Formula	Symmetry	System	Functional	Remark	Result
hydroxylated monoclinic HfO2(-111), with 2.3 terminal OH and 2.3 bridging OH per nm²	-	surface O atom (bonded to 3 Hf, and to Hf of the adsorbate; 1.1 Å below the adsorbate-free surface's top heavy atom) beside intact adsorbed Hf(NEtMe)4, coverage 0.76 per nm²	r2SCAN on r2SCAN+rVV10 geometries	-	ground-state QTAIM charge of O -1.36 e; Bader charge on O in the core-hole state, including the charge of the hole -0.83 e
Zn–ligand bond cleavage in Zn(N(CH₃)₂)* to give Zn* + N(CH₃)₂* on W(110)	-	-	rev-vdW-DF2	-	length of the breaking Zn-N bond in the transition state 3.11 angstrom; magnitude of the TS imaginary frequency with the slab atoms held fixed 45 cm-1; net Bader charge on the adsorbate in the activated complex -0.42 e; ZPE correction to E_a,fwd -0.03 eV
α-quartz SiO2	P3221	vanadium (V, which isn't a vacancy) on Si's site	HSE06	this method missed its lab check on levels	PL FWHM (300 K, hole capture, initial charge -1) 0.87 eV
dissociation of adsorbed COOH into adsorbed CO₂ and H on O-precovered Ru(0001) (11.8 O atoms per nm²)	-	1.02 nm² cell	RPBE//rev-vdW-DF2	-	barrier height from the adsorbed reactant to the transition state 1.50 eV; activation energy of the reverse reaction from the separately adsorbed products 2.23 eV
gaseous ZrHF⁺	-	doublet, cation of: fluorohydridozirconium	ωB97X-D3(BJ)	-	harmonic vibrational wavenumber (mode 1 of 3, in increasing order) 435 cm-1; harmonic vibrational wavenumber (mode 2 of 3, in increasing order) 757 cm-1; harmonic vibrational wavenumber (mode 3 of 3, in increasing order) 1820 cm-1
amorphous In-Ga-Zn oxide (In:Ga:Zn = 2:2:1)	-	In atom (bonded to 5 O at 2.02 to 2.27 Å) (the lower in coupling of 2 such), defect-free, quenched sample 4	r²SCAN	such values missed their lab check, which had only other elements; a learned potential made the glass	¹¹⁵In NMR quadrupolar coupling parameter C_Q 153 MHz; EFG asymmetry parameter η 0.48
Si at an Ta site in a-Ta₂N	-	mean over sites	r²SCAN	a learned potential made the glass	QTAIM charge of Si 0.79 e; volume of the Bader basin of Si 11.9 Å3; magnetic moment of Si 0.0 μB; nearest-neighbor distance of Si 1.83 angstrom
alpha-Si3N4	P31c	interstitial Al	DD-RSH-CAM	a lower state may be missing; this method missed its lab check	highest stable charge state 3 e; lowest stable charge state -3 e
Ta at the Σ3 (111)[1-10] symmetric tilt grain boundary in bcc Mo	-	one solute atom per 0.69 nm²	RPBE	the same calculation in r2SCAN missed its lab check	segregation energy at the most stable site, relative to a substitutional site in bulk Mo (negative = favorable segregation) 0.03 eV
monoclinic ZrO2	P21/c	F on O's site next to Ge on Zr's site, charge +1, on the O site with 3 Zr at 2.05 to 2.16 Å, atom: Ge with 5 O at 1.83 to 1.93 Å and 1 F at 2.39 Å, part of the defect	r2SCAN ΔSCF	such values missed their lab check	Ge 2p BE shift referenced to the germanium-on-zirconium defect with charge 0 0.43 eV; initial-state Ge 2p binding-energy shift with respect to the Ge_Zr defect with charge 0 0.40 eV; final-state relaxation contribution to the Ge 2p BE shift (reference: Ge on the Zr sublattice at charge 0) 0.03 eV
amorphous oxide with a metal composition of In:Ga:Zn = 1:1:2	-	O atom (bonded to 2 In and 1 Ga; 3.32 Å from the defect) at interstitial H (charge +1; as a hydroxyl; nearest metals Zn at 2.3 Å, Ga at 2.4 Å, Ga at 2.7 Å, Zn at 2.9 Å and Zn at 3.1 Å)	HSE06 on r2SCAN geometries	such values missed their lab check; a learned potential made the glass; includes a lasting rearrangement of the glass	nuclear quadrupole coupling constant C_Q of ¹⁷O 5.28 MHz
free-standing graphene with a single C vacancy, at 4% biaxial tension	-	in a periodic sheet of 71 atoms	r2SCAN+rVV10	-	work function 4.64 eV
Si-terminated (111) surface of fluorite NiSi₂ after random deposition of 4.0 O atoms/nm² and annealing	-	mean of 2 samples, cut with its top layer 0.78 Å above the next (Ni) layer, 151 Å² surface cell	r2SCAN + Boltzmann transport	this method missed its lab check on pure metals	1 − p, with p the Fuchs specularity parameter (0 for specular reflection) 0.722; resistivity size-effect coefficient per surface, Δρ × t, thick-film limit 21.91 μΩ cm nm
Hf-doped wurtzite Zn₀.₆₇Mg₀.₃₃O with Hf on 2.08% of cation sites and charge-compensating vacancies on 2.08% of cation sites	-	stress-free, one quasi-random Zn30Mg16HfO48 cell	r2SCAN+rVV10	not checked against measurements	electromechanical coupling factor kt² 24.2 %
acetone adsorbed on bare Si(100), with buckled dimers (p(2×2))	-	coverage 0.85 per nm², intact	r2SCAN+rVV10	-	shortest C_ads–Si_surf bond distance 1.99 angstrom; shortest O_ads–Si_surf bond distance 1.69 angstrom; largest-magnitude change in C-O bond length on adsorption (signed) 0.261 angstrom
Co(CH₂CHCH)(CO)₃ adsorbate on the Co/Si-terminated CoSi(100) facet	-	-	rev-vdW-DF2	-	net Bader charge of the adsorbate -1.43 e; ΔΦ (after minus before adsorption) at one adsorbate per 1.56 nm² 0.37 eV; highest harmonic wavenumber of the adsorbate 3104 cm-1
Rh(CH₂CHCH₂)(CO)₂(ads) → Rh(CO)₂(ads) + CH₂CHCH₂(ads) on RhSi(011) with Si termination, MnP structure type, axes b < a < c	-	-	harmonic transition-state theory on optB88-vdW//rev-vdW-DF2	the same calculation in rev-vdW-DF2 missed its lab check on barriers	log10 of the forward rate coefficient in s⁻¹ at 200 °C 13.0; log10 of the forward rate coefficient in s⁻¹ at 300 °C 13.1; log10 of the forward rate coefficient in s⁻¹ at 400 °C 13.1; base-10 logarithm of the per-site reverse rate constant in s⁻¹ at 300 °C and unit coverages 6.6; log10 of the reactive sticking probability at 300 °C 0.0
amorphous In-Zn oxide (In:Zn = 2:1)	-	metal with a share of the trapped electrons at interstitial H (charge -1; with two electrons trapped on metals)	LAK ΔSCF on r2SCAN geometries	not checked against measurements; a learned potential made the glass; without the cell's charged background, about 0.2 eV higher per unit of positive charge; most sites may ionize in a larger cell; some sites aren't minima in HSE06; most sites include a lasting rearrangement of the glass; most sites are probably less stable than at charge +1	In 3d core-level shift (CLS) averaged over 13 In sites and referenced to the mean In binding energy in the defect-free film -0.40 eV; In 3d binding energy minus its mean value in the defect-free film (minimum over 13 In sites) -0.76 eV; XPS binding-energy shift of In 3d from the indium average in the defect-free film (highest value among 13 sites where the probed atom is In) -0.06 eV; mean In 3d binding energy of the 3 sites bound to 3 O minus that of all In atoms in the defect-free film -0.12 eV; mean In 3d binding energy of the 6 sites bound to 4 O minus that of all In atoms in the defect-free film -0.47 eV; mean In 3d binding energy of the 4 sites bound to 5 O minus that of all In atoms in the defect-free film -0.51 eV
α-Al2O3	R-3c	C on Al's site next to a vacancy of Al, charge +1, spin 3/2, about C1 symmetry	PBEsol on HSE06 geometries	a state with opposed spins is lower; the ground state is unsure	sum of Al atomic spin populations -0.02 electrons; sum of C atomic spin populations 0.00 electrons; sum of O atomic spin populations 3.02 electrons
B-Ta₂O₅	-	Pb_Ta defect	HSE06	-	Pb–O nearest-neighbour bond length for charge -3 2.22 angstrom; Pb off-site displacement, q = -3 0.19 angstrom
the gas-phase dissociation MoCp2Me⁻ → MoCp2⁻ + CH3	-	-	ωB97M-V//ωB97X-D3(BJ)	not checked against measurements	energy change on dissociation at 0 K 1.99 eV
SiO₂/4H-SiC(112̄0) system with nitrogen incorporation	-	N atom (bonded to 1 H at 1.01 Å and 2 Si at 1.73 to 1.75 Å; bonded to the added H; 0.7 Å into the 4H-SiC from the interface) at a Si vacancy with added 4 H (charge 0; 1.9 Å into the 4H-SiC from the interface) in a stack	HSE06 ΔSCF	atoms' shifts narrowly missed their lab check; one small model of the interface	N 1s binding energy relative to the 4H-SiC valence band maximum, calibrated to one measured line 396.56 eV
amorphous oxide with a metal composition of In:Ga:Zn = 4:2:3	-	O atom (bonded to 1 In and 2 Ga; 2.68 Å from the defect) at interstitial H (charge -1; as a hydroxyl; nearest metals Zn at 2.3 Å, Ga at 2.3 Å, Zn at 2.6 Å, Zn at 2.7 Å and In at 2.7 Å)	LAK on r2SCAN geometries	such values missed their lab check; a learned potential made the glass; metals trap two of the electrons, and in HSE06 such forms are almost never as stable as charge +1	nuclear quadrupole coupling constant C_Q of ¹⁷O 4.55 MHz
CH₃N(CH₃)CHCHN(CH₃)CH₃ on Ni-terminated delta-Ni₂Si(100) (axes b < a < c)	-	-	optB88-vdW//rev-vdW-DF2	the same calculation in rev-vdW-DF2 missed its lab check	adsorbate binding energy (negative = attractive) -2.43 eV; E_f [CH₄(g)/NH₃(g)/H₂(g) reference] 4.31 eV
gas-phase dissociation GeMe3(SMe) → GeMe2(SMe) + CH3	-	-	ωB97M-V//ωB97X-D3(BJ)	not checked against measurements	energy required to break the bond at T = 0 K 3.33 eV
[B(OH)₄]⁻(aq)	-	tetrahedral, singlet	ωB97M-V/SMD//B3LYP-D4 with no outer waters	-	B charge in Knizia's intrinsic atomic orbital scheme 0.91 e; mean partial charge per coordinated hydroxide in the intrinsic atomic orbital basis -0.48 e; q_IAO(most positive H) 0.384 e
the gas-phase dissociation 1,3-C4F6⁺ → C2F3⁺ + C2F3	-	parent molecule: hexafluoro-1,3-butadiene	ωB97M-V//ωB97X-D3(BJ)	not checked against measurements; a ground state's spin is unsure	energy change on dissociation at 0 K 6.44 eV
amorphous In-Ga oxide (In:Ga = 2:1)	-	O atom (bonded to 3 In and 1 Ga at 2.11 to 2.23 Å), defect-free, quenched sample 1	r2SCAN with semicore states	such values missed their lab check; a learned potential made the glass	nuclear quadrupole coupling constant C_Q of ¹⁷O 1.62 MHz
A-La₂O₃	-	Cr_La defect, with the pure elements as reservoirs	HSE06	a hybrid suits this metal reservoir poorly; not checked against measurements	formation energy at the VBM for charge state -1 7.64 eV; formation energy at the VBM for charge state -3 17.14 eV
amorphous In₂O₃ (a-In₂O₃)	-	O atom (neighbours In at 2.08 Å (which has 5 O), In at 2.11 Å (5 O), In at 2.19 Å (6 O)), defect-free, quenched sample 2, 1 eV broadening, energy scale calibrated to ZnO's measured peak	LAK with a full core hole on r2SCAN geometries	not checked against measurements; a learned potential made the glass	cross section at the 1st of 5 maxima in the O K-edge NEXAFS spectrum 0.90 Mb; cross section at the 2nd of 5 maxima in the O K-edge NEXAFS 0.69 Mb; O K-edge XANES intensity at the top of peak 3 of 5 (as a cross section) 0.58 Mb; photoabsorption cross-section σ at O K-edge peak 4 of 5 0.40 Mb; photoabsorption cross-section σ at O K-edge peak 5 of 5 0.42 Mb
Si substituting for Ti at the coincidence interface of C54 TiSi2(001) with Ta-terminated WC-type TaN(0001)	-	substituting on the most open Ti site, one antisite atom per 1.38 nm², matched at 7:19 surface cells, rotated by 4.2°, TaN strained by -1.2% and -1.8%, with a the shortest axis and c the longest	r²SCAN	not checked against measurements; an idealized interface, with no sites tried inside the TaN; the host has moments that may be an artifact	energy change on moving the solute from a substitutional site in bulk TiSi₂ to the segregation site -3.43 eV
gaseous IrCl(CO)3⁺	-	doublet, cation of: tricarbonylchloroiridium	ωB97X-D3(BJ)	-	Ir Hirshfeld charge 0.32 e; Cl Hirshfeld charge -0.04 e; minimum Hirshfeld charge on a single CO ligand 0.21 e; maximum Hirshfeld partial charge among the CO ligands 0.25 e; Hirshfeld N_α − N_β for the Ir atom 0.77; Hirshfeld N_α − N_β for the Cl atom 0.19